SCAN gives ZrRhPtAu [Pmmm] a density of states within about 0.2 eV of the Fermi level of 0.091 states/eV per atom.
r2SCAN predicts that CoPtAl$_{2}$ [Pmc2$_{1}$] has a density of states within about 0.2 eV of the Fermi level of 0.533 states/eV per atom.
r2SCAN gives LaCuGa2Al4 [P4/mmm] a density of states within about 0.2 eV of the Fermi level of 0.227 states/eV per atom.
PBEsol predicts that Li$_{4}$CaN$_{2}$ [R$\bar{3}$m] has a density of states within about 0.2 eV of the Fermi level of 0.426 states/eV per atom.
r²SCAN+D3(BJ) gives LuHBr [R$\bar{3}$m] (at the lattice parameters of LuHCl) a density of states within about 0.2 eV of the Fermi level of 0.117 states/eV per atom.
r²SCAN+rVV10 gives ZrPt$_{2}$S$_{2}$Se$_{4}$ [P3m1] (shear strain of +3% between the [11$\bar{2}$0] and [1$\bar{1}$00] directions) a density of states within about 0.2 eV of the Fermi level of 0.102 states/eV per atom, an energy relative to the unstrained cell of 3.471 meV/atom and a shear stress of 1.713 GPa.
LDA predicts that Ba3La [Cmmm] (on the lattice of Ba3Sr) has a density of states within about 0.2 eV of the Fermi level of 1.542 states/eV per atom and a mean Fermi velocity of 2.221 10⁵ m/s.
HSE12+SOC gives Ti$_{2}$Hf$_{2}$CN$_{3}$ [Imm2] (at the lattice parameters of Ti$_{2}$Nb$_{2}$CN$_{3}$) a density of states within about 0.2 eV of the Fermi level of 0.227 states/eV per atom.
LDA (VWN) predicts that TaGe$_{2}$ [I4/mmm] (at the lattice parameters of MoGe$_{2}$) has a density of states within about 0.2 eV of the Fermi level of 0.265 states/eV per atom and a mean Fermi velocity of 8.017 10⁵ m/s.
r²SCAN-L gives Ta2Se [P4/nmm] (+1.6% uniaxial strain along [100]) a density of states within about 0.2 eV of the Fermi level of 0.600 states/eV per atom.
r²SCAN+rVV10 predicts that Sr$_{2}$MnO$_{3}$ [Immm] (+0.5% [010] uniaxial strain) has a density of states within about 0.2 eV of the Fermi level of 0.104 states/eV per atom, a spin polarisation near the Fermi level of 4.44 % and a largest spin moment on one atom of 3.230 μB.
r2SCAN predicts that TiAgAl2 [Fm-3m] has a density of states within about 0.2 eV of the Fermi level of 0.794 states/eV per atom and a mean Fermi velocity of 3.020 10⁵ m/s.
r2SCAN gives Ga$_{2}$Al$_{3}$N$_{3}$P$_{2}$ [R3m] (under an applied pressure of 2.5 GPa) a density of states within about 0.2 eV of the Fermi level of 0.055 states/eV per atom.
LDA predicts that Cd3ZnIn2 [P4/mmm] has a density of states within about 0.2 eV of the Fermi level of 0.356 states/eV per atom.
r²SCAN+rVV10 gives SnMoS3Te [P3m1] a density of states within about 0.2 eV of the Fermi level of 0.115 states/eV per atom.
HSE12s+SOC predicts that TiCu3S4 [P-43m] (remark: doubtful: the average over energy may be far from the value at the Fermi level itself, and can even change the other way) has a density of states within about 0.2 eV of the Fermi level of 0.625 states/eV per atom.
OFR2 gives Mo3Rh2Pt [P4/mmm] (on the lattice of V3Rh2Pt) a density of states within about 0.2 eV of the Fermi level of 0.638 states/eV per atom.
PBEsol predicts that Co$_{3}$Ag$_{2}$Ru$_{3}$ [P3m1] (remark: not the ground state) has a density of states within about 0.2 eV of the Fermi level of 1.198 states/eV per atom, a spin polarisation near the Fermi level of -3.55 %, a shear modulus (Hill average) of 88.33 GPa, a Young's modulus (Hill average) of 233.0 GPa, an elastic constant C11 of 395.3 GPa and an elastic constant C12 of 171.5 GPa.
TASK gives PbSiGe$_{6}$ [I$\bar{4}$] (biaxially strained by +3% in the (001) plane, cell otherwise fixed) a density of states within about 0.2 eV of the Fermi level of 0.007 states/eV per atom.
HSE06 gives Ni2Al [Cmc21] (at 10 GPa) a density of states within about 0.2 eV of the Fermi level of 0.393 states/eV per atom.
PBEsol predicts that NaMgLaAg [F$\bar{4}$3m] has a density of states within about 0.2 eV of the Fermi level of 0.929 states/eV per atom, a mean Fermi velocity of 3.189 10⁵ m/s, a shear modulus (Hill average) of 9.92 GPa, a Young's modulus (Hill average) of 27.24 GPa, an elastic constant C11 of 40.96 GPa and an elastic constant C12 of 32.94 GPa.
PBEsol predicts that YHf2N3 [P-3m1] has a density of states within about 0.2 eV of the Fermi level of 0.245 states/eV per atom, a shear modulus (Hill average) of 167.9 GPa, a Young's modulus (Hill average) of 409.3 GPa, an elastic constant C11 of 455.6 GPa, an elastic constant C12 of 122.6 GPa and an elastic constant C13 of 147.9 GPa.
WC predicts that V$_{2}$Co$_{3}$Ni [Cmmm] (under an applied pressure of 5 GPa) has a density of states within about 0.2 eV of the Fermi level of 1.136 states/eV per atom.
LDA gives Nb$_{3}$Mo$_{2}$Ru [P4/mmm] (at the lattice parameters of V$_{3}$Mo$_{2}$Ru) a density of states within about 0.2 eV of the Fermi level of 0.585 states/eV per atom.